Relaxed structures from a DFT study of the etch step (*O)SiF3 + HF(g) → *OH + SiF4(g) (HF breaking the last Si-O back bond; once the site has reacted with 2 HF) on amorphous SiO2 with 1.4 free OH per nm²

They can include metastable forms, forms that only their symmetry keeps from distorting, and reference structures, such as a clean host or a free molecule. Many lattices were held, and may come from another functional. Learned potentials proposed many of the starting structures, and made any amorphous part.

A slab (4 F, 10 H, 57 O and 29 Si atoms), relaxed in r2SCAN+rVV10 with the first 34 atoms held:
100
Lattice="12.0481 0 0 -0.1842 12.0409 0 0 0 25" pbc="T T F"
H 6.495 8.504 6
H 1.397 2.37 6.221
H 5.891 4.253 6.189
H 11.44 11.547 6.235
O 0.269 11.591 6.618
O 0.771 2.226 6.933
O 8.161 3.645 7.092
H 10.633 4.226 7.212
Si 6.606 3.958 7.436
Si 6.571 8.685 7.449
Si 0.771 0.764 7.654
O 7.192 10.182 7.744
H 2.94 4.14 7.884
Si 9.444 3.98 8.027
O 5.941 2.668 8.148
O 7.549 7.546 8.092
O 5.076 8.57 8.086
O 2.237 0.405 8.21
O 6.488 5.182 8.481
O 9.145 0.083 8.704
O 11.695 0.874 8.784
O 9.067 5.368 8.81
O 3.884 10.753 8.875
O 9.703 2.679 8.951
Si 7.654 6.183 8.968
Si 7.948 10.878 9.001
Si 3.326 0.06 9.347
Si 10.2 1.178 9.301
Si 4.285 9.267 9.312
O 8.806 9.659 9.647
O 2.968 8.441 9.835
O 6.863 11.426 10.101
O 5.329 9.28 10.562
O 2.308 11.819 10.685
Si 3.029 4.289 9.375
O 4.467 1.14 9.631
Si 5.355 2.465 9.622
O 3.088 5.882 9.562
O 4.406 3.699 10.024
O 1.806 3.646 10.233
O 7.329 6.413 10.538
O 6.666 2.364 10.558
Si 2.884 7.048 10.633
O 10.341 1.042 10.883
Si 9.119 9.458 11.265
O 1.464 6.917 11.351
O 9.073 3.193 11.594
O 11.727 3.161 11.671
O 4.147 7.089 11.679
O 10.558 10.03 11.688
Si 7.044 11.532 11.703
Si 7.663 2.454 11.792
Si 1.28 3.344 11.753
O 9.003 7.906 11.77
Si 10.417 2.291 11.93
Si 5.033 8.445 11.942
Si 7.663 6.995 12.007
O 7.968 10.276 12.071
Si 1.969 0.286 12.155
O 8.097 0.861 12.178
O 1.953 1.931 12.239
H 10.79 6.802 12.502
O 6.441 7.936 12.528
O 0.292 11.782 12.488
O 11.347 6.027 12.643
O 5.719 11.769 12.59
O 1.536 4.669 12.699
Si 0.903 6.202 12.707
O 4.198 9.383 12.915
O 6.871 3.033 13.041
Si 11.23 10.713 13.023
O 7.793 5.835 13.142
O 2.814 11.695 13.239
H 4.925 5.956 13.343
O 10.286 1.643 13.37
O -0.046 9.516 13.799
O 1.346 7.214 13.906
O 10.015 11.35 13.925
Si 9.107 0.576 13.974
Si 3.535 10.428 13.956
O 5.288 5.55 14.139
Si 5.96 11.971 14.247
O 7.554 11.634 14.387
Si 6.858 5.519 14.474
Si 7.092 2.592 14.602
Si 1.072 8.665 14.639
F 8.574 8.668 14.631
O 5.925 1.46 14.812
O 2.431 9.563 14.757
O 4.782 11.022 14.85
O 8.498 1.858 14.892
O 7.092 4.081 15.276
O 7.312 6.615 15.582
Si 8.443 7.703 15.867
F 9.875 7.075 16.059
O 0.589 8.423 16.153
H 11.91 7.815 16.316
H 8.084 4.414 16.768
F 8.085 8.538 17.134
F 8.651 4.729 17.44

A slab (4 F, 10 H, 57 O and 29 Si atoms), relaxed in r2SCAN+rVV10 with the first 34 atoms held:
100
Lattice="12.0481 0 0 -0.1842 12.0409 0 0 0 25" pbc="T T F"
H 6.495 8.504 6
H 1.397 2.37 6.221
H 5.891 4.253 6.189
H 11.44 11.547 6.235
O 0.269 11.591 6.618
O 0.771 2.226 6.933
O 8.161 3.645 7.092
H 10.633 4.226 7.212
Si 6.606 3.958 7.436
Si 6.571 8.685 7.449
Si 0.771 0.764 7.654
O 7.192 10.182 7.744
H 2.94 4.14 7.884
Si 9.444 3.98 8.027
O 5.941 2.668 8.148
O 7.549 7.546 8.092
O 5.076 8.57 8.086
O 2.237 0.405 8.21
O 6.488 5.182 8.481
O 9.145 0.083 8.704
O 11.695 0.874 8.784
O 9.067 5.368 8.81
O 3.884 10.753 8.875
O 9.703 2.679 8.951
Si 7.654 6.183 8.968
Si 7.948 10.878 9.001
Si 3.326 0.06 9.347
Si 10.2 1.178 9.301
Si 4.285 9.267 9.312
O 8.806 9.659 9.647
O 2.968 8.441 9.835
O 6.863 11.426 10.101
O 5.329 9.28 10.562
O 2.308 11.819 10.685
Si 3.041 4.286 9.375
O 4.466 1.139 9.632
Si 5.362 2.459 9.622
O 3.094 5.88 9.56
O 4.417 3.696 10.028
O 1.815 3.644 10.23
O 6.686 2.328 10.535
O 7.329 6.414 10.54
Si 2.883 7.047 10.629
O 10.341 1.047 10.884
O 1.462 6.916 11.346
Si 9.117 9.443 11.261
O 9.069 3.191 11.596
O 11.731 3.167 11.661
Si 1.284 3.349 11.748
O 4.146 7.088 11.674
O 10.56 10.02 11.674
Si 7.046 11.519 11.703
Si 7.662 2.444 11.784
O 8.996 7.898 11.772
Si 10.421 2.3 11.929
Si 5.03 8.446 11.941
Si 7.653 6.99 12.02
Si 1.964 0.294 12.149
O 7.972 10.266 12.073
O 8.111 0.846 12.192
O 1.955 1.936 12.239
O 6.438 7.951 12.528
O 0.279 11.802 12.465
O 11.349 6.018 12.649
H 10.772 6.789 12.598
O 5.721 11.758 12.588
O 1.54 4.672 12.694
Si 0.902 6.202 12.702
O 4.175 9.38 12.903
O 6.832 3.002 13.008
Si 11.218 10.733 12.996
O 7.752 5.844 13.164
H 4.851 5.89 13.175
O 2.797 11.694 13.24
O 10.294 1.656 13.371
O -0.043 9.562 13.8
Si 9.082 0.597 13.936
O 5.197 5.396 13.928
O 1.35 7.227 13.893
Si 3.527 10.427 13.948
O 9.99 11.36 13.886
Si 5.954 11.962 14.248
Si 6.731 5.493 14.425
O 7.55 11.629 14.393
Si 7.043 2.603 14.584
F 9.189 8.401 14.599
Si 1.059 8.67 14.609
O 5.899 1.444 14.807
O 8.463 1.876 14.848
O 2.422 9.566 14.761
O 4.773 11.011 14.844
O 6.974 4.075 15.245
O 7.027 6.675 15.505
O 0.484 8.298 16.073
Si 8.965 8.78 16.099
H 6.71 6.512 16.398
F 7.54 9.357 16.359
F 10.014 9.886 16.488
H 0.151 9.02 16.613
F 9.235 7.562 17.04

A slab (4 F, 10 H, 57 O and 29 Si atoms), relaxed in r2SCAN+rVV10 with the first 34 atoms held:
100
Lattice="12.0481 0 0 -0.1842 12.0409 0 0 0 25" pbc="T T F"
H 6.495 8.504 6
H 1.397 2.37 6.221
H 5.891 4.253 6.189
H 11.44 11.547 6.235
O 0.269 11.591 6.618
O 0.771 2.226 6.933
O 8.161 3.645 7.092
H 10.633 4.226 7.212
Si 6.606 3.958 7.436
Si 6.571 8.685 7.449
Si 0.771 0.764 7.654
O 7.192 10.182 7.744
H 2.94 4.14 7.884
Si 9.444 3.98 8.027
O 5.941 2.668 8.148
O 7.549 7.546 8.092
O 5.076 8.57 8.086
O 2.237 0.405 8.21
O 6.488 5.182 8.481
O 9.145 0.083 8.704
O 11.695 0.874 8.784
O 9.067 5.368 8.81
O 3.884 10.753 8.875
O 9.703 2.679 8.951
Si 7.654 6.183 8.968
Si 7.948 10.878 9.001
Si 3.326 0.06 9.347
Si 10.2 1.178 9.301
Si 4.285 9.267 9.312
O 8.806 9.659 9.647
O 2.968 8.441 9.835
O 6.863 11.426 10.101
O 5.329 9.28 10.562
O 2.308 11.819 10.685
Si 3.036 4.288 9.375
O 4.467 1.139 9.631
Si 5.358 2.461 9.621
O 3.09 5.88 9.569
O 4.414 3.698 10.026
O 1.812 3.641 10.228
O 6.678 2.341 10.542
O 7.32 6.421 10.534
Si 2.884 7.05 10.636
O 10.341 1.047 10.884
Si 9.117 9.452 11.263
O 1.467 6.924 11.36
O 9.07 3.194 11.595
O 11.73 3.166 11.659
Si 1.283 3.346 11.747
O 4.149 7.092 11.679
O 10.555 10.03 11.683
Si 7.044 11.527 11.704
Si 7.664 2.447 11.783
O 8.995 7.903 11.77
Si 10.421 2.298 11.927
Si 5.033 8.449 11.945
Si 7.656 6.993 12.007
O 7.965 10.269 12.074
Si 1.965 0.289 12.152
O 8.11 0.853 12.184
O 1.952 1.933 12.239
O 6.442 7.947 12.537
O 0.284 11.792 12.478
O 11.344 6.004 12.63
H 10.761 6.772 12.645
O 5.721 11.774 12.59
O 1.54 4.671 12.691
Si 0.894 6.199 12.706
O 4.196 9.389 12.913
O 6.846 3.01 13.018
Si 11.223 10.721 13.014
O 7.759 5.829 13.133
H 4.865 5.876 13.245
O 2.805 11.697 13.239
O 10.292 1.655 13.371
O -0.044 9.533 13.795
O 1.32 7.213 13.912
O 10.002 11.358 13.909
Si 9.097 0.589 13.952
O 5.228 5.42 14.013
Si 3.53 10.431 13.954
Si 5.956 11.974 14.251
Si 6.78 5.504 14.429
O 7.552 11.648 14.389
Si 7.068 2.602 14.587
Si 1.064 8.672 14.632
F 9.026 8.195 14.706
O 5.916 1.461 14.82
O 2.428 9.562 14.753
O 4.774 11.028 14.848
O 8.488 1.881 14.872
O 7.083 4.092 15.244
O 7.061 6.669 15.523
F 9.692 5.213 15.573
H 9.128 4.489 15.724
Si 8.028 7.881 15.886
O 0.58 8.442 16.151
F 7.175 9.167 16.155
H -0.085 7.774 16.333
F 8.879 7.591 17.168

A slab (4 F, 10 H, 57 O and 29 Si atoms), relaxed in r2SCAN+rVV10 with the first 34 atoms held:
100
Lattice="12.0481 0 0 -0.1842 12.0409 0 0 0 25" pbc="T T F"
H 6.495 8.504 6
H 1.397 2.37 6.221
H 5.891 4.253 6.189
H 11.44 11.547 6.235
O 0.269 11.591 6.618
O 0.771 2.226 6.933
O 8.161 3.645 7.092
H 10.633 4.226 7.212
Si 6.606 3.958 7.436
Si 6.571 8.685 7.449
Si 0.771 0.764 7.654
O 7.192 10.182 7.744
H 2.94 4.14 7.884
Si 9.444 3.98 8.027
O 5.941 2.668 8.148
O 7.549 7.546 8.092
O 5.076 8.57 8.086
O 2.237 0.405 8.21
O 6.488 5.182 8.481
O 9.145 0.083 8.704
O 11.695 0.874 8.784
O 9.067 5.368 8.81
O 3.884 10.753 8.875
O 9.703 2.679 8.951
Si 7.654 6.183 8.968
Si 7.948 10.878 9.001
Si 3.326 0.06 9.347
Si 10.2 1.178 9.301
Si 4.285 9.267 9.312
O 8.806 9.659 9.647
O 2.968 8.441 9.835
O 6.863 11.426 10.101
O 5.329 9.28 10.562
O 2.308 11.819 10.685
Si 3.031 4.289 9.375
O 4.467 1.14 9.631
Si 5.356 2.464 9.622
O 3.09 5.882 9.563
O 4.408 3.699 10.025
O 1.808 3.647 10.234
O 7.328 6.412 10.538
O 6.667 2.36 10.556
Si 2.884 7.049 10.634
O 10.341 1.042 10.883
Si 9.119 9.457 11.263
O 1.464 6.918 11.352
O 9.073 3.192 11.593
O 11.727 3.162 11.668
O 4.147 7.09 11.68
O 10.558 10.031 11.687
Si 7.045 11.531 11.703
Si 7.663 2.454 11.791
Si 1.28 3.345 11.753
O 9.005 7.903 11.761
Si 10.418 2.291 11.929
Si 5.034 8.445 11.942
Si 7.665 6.995 12.006
O 7.968 10.274 12.071
Si 1.969 0.287 12.155
O 8.098 0.86 12.181
O 1.952 1.932 12.239
H 10.79 6.805 12.489
O 6.444 7.937 12.528
O 0.291 11.783 12.488
O 11.346 6.031 12.644
O 5.719 11.77 12.589
O 1.534 4.669 12.7
Si 0.902 6.203 12.708
O 4.203 9.385 12.916
O 6.869 3.035 13.037
Si 11.229 10.714 13.022
O 7.794 5.836 13.142
O 2.814 11.695 13.237
H 4.926 5.958 13.339
O 10.287 1.644 13.37
O -0.047 9.516 13.797
O 1.344 7.215 13.907
O 10.013 11.351 13.923
Si 9.105 0.577 13.971
Si 3.535 10.428 13.956
O 5.288 5.554 14.136
Si 5.959 11.973 14.247
O 7.553 11.634 14.388
Si 6.858 5.524 14.473
Si 7.09 2.595 14.599
F 8.657 8.59 14.566
Si 1.07 8.667 14.639
O 5.924 1.463 14.809
O 2.431 9.562 14.754
O 4.781 11.025 14.849
O 8.495 1.86 14.888
O 7.09 4.084 15.273
O 7.308 6.622 15.582
Si 8.381 7.762 15.877
O 0.588 8.433 16.154
F 9.781 7.196 16.318
H 11.872 7.876 16.33
H 8.021 4.41 16.796
F 7.857 8.727 16.985
F 8.561 4.703 17.499

A slab (4 F, 10 H, 57 O and 29 Si atoms), relaxed in r2SCAN+rVV10 with the first 34 atoms held:
100
Lattice="12.0481 0 0 -0.1842 12.0409 0 0 0 25" pbc="T T F"
H 6.495 8.504 6
H 1.397 2.37 6.221
H 5.891 4.253 6.189
H 11.44 11.547 6.235
O 0.269 11.591 6.618
O 0.771 2.226 6.933
O 8.161 3.645 7.092
H 10.633 4.226 7.212
Si 6.606 3.958 7.436
Si 6.571 8.685 7.449
Si 0.771 0.764 7.654
O 7.192 10.182 7.744
H 2.94 4.14 7.884
Si 9.444 3.98 8.027
O 5.941 2.668 8.148
O 7.549 7.546 8.092
O 5.076 8.57 8.086
O 2.237 0.405 8.21
O 6.488 5.182 8.481
O 9.145 0.083 8.704
O 11.695 0.874 8.784
O 9.067 5.368 8.81
O 3.884 10.753 8.875
O 9.703 2.679 8.951
Si 7.654 6.183 8.968
Si 7.948 10.878 9.001
Si 3.326 0.06 9.347
Si 10.2 1.178 9.301
Si 4.285 9.267 9.312
O 8.806 9.659 9.647
O 2.968 8.441 9.835
O 6.863 11.426 10.101
O 5.329 9.28 10.562
O 2.308 11.819 10.685
Si 3.035 4.288 9.375
O 4.467 1.139 9.631
Si 5.358 2.462 9.621
O 3.093 5.881 9.565
O 4.412 3.697 10.026
O 1.811 3.645 10.23
O 6.678 2.346 10.542
O 7.319 6.421 10.534
Si 2.884 7.049 10.633
O 10.344 1.047 10.883
Si 9.116 9.452 11.264
O 1.467 6.919 11.356
O 9.071 3.193 11.594
O 11.729 3.168 11.663
Si 1.282 3.347 11.749
O 4.149 7.091 11.678
O 10.554 10.028 11.687
Si 7.045 11.528 11.704
Si 7.665 2.446 11.782
O 8.995 7.902 11.77
Si 10.421 2.298 11.928
Si 5.032 8.449 11.945
Si 7.655 6.994 12.007
O 7.965 10.269 12.074
Si 1.965 0.289 12.152
O 8.109 0.854 12.179
O 1.95 1.933 12.236
O 6.44 7.947 12.538
O 0.285 11.787 12.481
O 11.347 6.009 12.635
H 10.767 6.779 12.617
O 5.722 11.773 12.591
O 1.541 4.671 12.694
Si 0.898 6.199 12.706
O 4.195 9.39 12.912
O 6.85 3.008 13.019
Si 11.224 10.718 13.019
O 7.754 5.83 13.135
H 4.849 5.851 13.207
O 2.807 11.7 13.237
O 10.29 1.653 13.37
O -0.047 9.528 13.8
O 1.33 7.216 13.908
O 10.006 11.358 13.916
Si 9.1 0.589 13.959
O 5.212 5.383 13.969
Si 3.531 10.434 13.954
Si 5.957 11.974 14.251
Si 6.753 5.498 14.413
O 7.554 11.648 14.389
Si 7.071 2.601 14.587
Si 1.069 8.671 14.633
F 8.881 8.276 14.691
O 5.917 1.462 14.82
O 2.428 9.566 14.752
O 4.773 11.033 14.848
O 8.489 1.881 14.876
O 7.075 4.095 15.241
O 6.99 6.668 15.509
F 9.61 5.242 15.717
H 8.986 4.558 15.818
Si 7.885 7.937 15.863
F 6.956 9.177 16.096
O 0.594 8.435 16.154
H -0.07 7.766 16.338
F 8.728 7.719 17.163

A slab (4 F, 10 H, 57 O and 29 Si atoms), relaxed in r2SCAN+rVV10 with the first 34 atoms held:
100
Lattice="12.0481 0 0 -0.1842 12.0409 0 0 0 25" pbc="T T F"
H 6.495 8.504 6
H 1.397 2.37 6.221
H 5.891 4.253 6.189
H 11.44 11.547 6.235
O 0.269 11.591 6.618
O 0.771 2.226 6.933
O 8.161 3.645 7.092
H 10.633 4.226 7.212
Si 6.606 3.958 7.436
Si 6.571 8.685 7.449
Si 0.771 0.764 7.654
O 7.192 10.182 7.744
H 2.94 4.14 7.884
Si 9.444 3.98 8.027
O 5.941 2.668 8.148
O 7.549 7.546 8.092
O 5.076 8.57 8.086
O 2.237 0.405 8.21
O 6.488 5.182 8.481
O 9.145 0.083 8.704
O 11.695 0.874 8.784
O 9.067 5.368 8.81
O 3.884 10.753 8.875
O 9.703 2.679 8.951
Si 7.654 6.183 8.968
Si 7.948 10.878 9.001
Si 3.326 0.06 9.347
Si 10.2 1.178 9.301
Si 4.285 9.267 9.312
O 8.806 9.659 9.647
O 2.968 8.441 9.835
O 6.863 11.426 10.101
O 5.329 9.28 10.562
O 2.308 11.819 10.685
Si 3.03 4.29 9.374
O 4.468 1.139 9.631
Si 5.355 2.465 9.622
O 3.09 5.882 9.563
O 4.406 3.698 10.024
O 1.806 3.647 10.232
O 7.329 6.414 10.537
O 6.666 2.364 10.557
Si 2.884 7.049 10.633
O 10.341 1.042 10.883
Si 9.119 9.458 11.265
O 1.463 6.917 11.351
O 9.073 3.193 11.593
O 11.727 3.161 11.67
O 4.146 7.09 11.68
O 10.558 10.031 11.688
Si 7.045 11.532 11.703
Si 7.663 2.455 11.79
Si 1.28 3.345 11.752
O 9.003 7.905 11.767
Si 10.417 2.291 11.929
Si 5.033 8.446 11.943
Si 7.663 6.995 12.006
O 7.969 10.276 12.072
Si 1.97 0.287 12.155
O 8.097 0.862 12.178
O 1.953 1.932 12.238
H 10.79 6.804 12.506
O 6.442 7.937 12.528
O 0.292 11.784 12.488
O 11.347 6.028 12.642
O 5.72 11.77 12.59
O 1.536 4.669 12.698
Si 0.903 6.202 12.706
O 4.2 9.385 12.916
O 6.871 3.035 13.039
Si 11.23 10.714 13.023
O 7.792 5.835 13.141
O 2.816 11.697 13.238
H 4.922 5.96 13.344
O 10.287 1.643 13.37
O -0.044 9.516 13.796
O 1.347 7.214 13.904
O 10.015 11.351 13.926
Si 9.108 0.577 13.974
Si 3.536 10.429 13.956
O 5.285 5.554 14.139
Si 5.961 11.972 14.248
O 7.555 11.636 14.388
Si 6.855 5.522 14.473
Si 7.091 2.594 14.601
F 8.612 8.641 14.617
Si 1.073 8.665 14.637
O 5.925 1.461 14.811
O 2.431 9.564 14.755
O 8.497 1.86 14.891
O 4.783 11.024 14.85
O 7.088 4.083 15.274
O 7.31 6.62 15.579
Si 8.457 7.691 15.863
F 9.877 7.04 16.069
O 0.586 8.424 16.15
H 11.916 7.806 16.314
H 8.031 4.422 16.789
F 8.108 8.548 17.117
F 8.577 4.737 17.479

A slab (10 H, 57 O and 28 Si atoms), relaxed in r2SCAN+rVV10 with the first 34 atoms held:
95
Lattice="12.0481 0 0 -0.1842 12.0409 0 0 0 25" pbc="T T F"
H 6.495 8.504 6
H 1.397 2.37 6.221
H 5.891 4.253 6.189
H 11.44 11.547 6.235
O 0.269 11.591 6.618
O 0.771 2.226 6.933
O 8.161 3.645 7.092
H 10.633 4.226 7.212
Si 6.606 3.958 7.436
Si 6.571 8.685 7.449
Si 0.771 0.764 7.654
O 7.192 10.182 7.744
H 2.94 4.14 7.884
Si 9.444 3.98 8.027
O 5.941 2.668 8.148
O 7.549 7.546 8.092
O 5.076 8.57 8.086
O 2.237 0.405 8.21
O 6.488 5.182 8.481
O 9.145 0.083 8.704
O 11.695 0.874 8.784
O 9.067 5.368 8.81
O 3.884 10.753 8.875
O 9.703 2.679 8.951
Si 7.654 6.183 8.968
Si 7.948 10.878 9.001
Si 3.326 0.06 9.347
Si 10.2 1.178 9.301
Si 4.285 9.267 9.312
O 8.806 9.659 9.647
O 2.968 8.441 9.835
O 6.863 11.426 10.101
O 5.329 9.28 10.562
O 2.308 11.819 10.685
Si 3.04 4.287 9.374
O 4.466 1.138 9.631
Si 5.361 2.459 9.622
O 3.1 5.88 9.557
O 4.415 3.695 10.027
O 1.813 3.65 10.23
O 6.683 2.333 10.538
O 7.338 6.424 10.539
Si 2.882 7.046 10.626
O 10.342 1.046 10.884
O 1.458 6.909 11.335
Si 9.113 9.448 11.266
O 9.068 3.191 11.593
O 11.727 3.168 11.661
Si 1.28 3.35 11.747
O 4.139 7.09 11.677
O 10.557 10.02 11.686
Si 7.042 11.525 11.703
Si 7.662 2.447 11.785
O 8.992 7.907 11.804
Si 10.418 2.299 11.928
Si 5.026 8.446 11.94
Si 7.648 6.988 12.026
Si 1.964 0.294 12.148
O 7.967 10.272 12.073
O 8.109 0.85 12.189
O 1.949 1.937 12.236
H 10.771 6.787 12.54
O 6.432 7.95 12.527
O 0.284 11.792 12.475
O 11.347 6.02 12.64
O 5.715 11.77 12.584
O 1.537 4.672 12.696
Si 0.899 6.201 12.694
O 4.174 9.389 12.897
O 6.836 3.003 13.013
Si 11.216 10.73 13.011
O 7.744 5.835 13.159
H 4.846 5.903 13.21
O 2.804 11.707 13.239
O 10.289 1.655 13.371
O -0.055 9.555 13.824
Si 9.08 0.595 13.943
O 1.352 7.23 13.88
Si 3.529 10.435 13.942
O 9.994 11.362 13.904
O 5.195 5.395 13.951
Si 5.951 11.972 14.243
Si 6.734 5.504 14.439
O 7.543 11.634 14.389
Si 7.048 2.609 14.59
Si 1.067 8.666 14.611
O 5.9 1.452 14.812
O 2.422 9.576 14.752
O 4.773 11.017 14.843
O 8.465 1.874 14.858
O 6.981 4.08 15.251
O 7.052 6.703 15.481
O 0.542 8.269 16.087
H 6.678 6.636 16.362
H 0.282 8.974 16.682
